{"formula": "otherwise H-covered Si(001)-2×1", "case": "reaction I* + H* → HI(g) (recombinative desorption) at the two atoms of one dimer (Ge-I and Ge-H), 2.36 nm² cell", "xc": "r²SCAN+rVV10", "transition-state interatomic distance of the I–H bond made in the reaction [angstrom]": 1.69, "R(Ge-H) in the transition-state geometry, bond broken [angstrom]": 3.70, "R(Ge-I) in the transition-state geometry, bond broken [angstrom]": 3.76, "lower bound on the imaginary mode frequency at the first-order saddle point [cm-1]": 169}